Computed values

Calculations on a neutral N vacancy (site 1 of 3) in HfTi4C2N3 [Cm] (30-atom cell) with GGA-PBE yield a density of states within about 0.4 eV of the Fermi level of 0.337 states/eV per atom.

Calculations on the neutral Va_N defect (site 4 of 8) in monoclinic Ge₃N₈Si₃ [Pm, #6] (28-atom supercell) with GGA-PBEsol yield a mean outward shift of the defect site's first shell of neighbours of -0.072 Å and a largest shift of a host atom of 0.252 Å.